Simulation summary

When Ca3NP in No. 194 is calculated with WC (remark: doubtful: it includes the strain energy of another functional's geometry), the heat of formation is -1.0 eV/atom.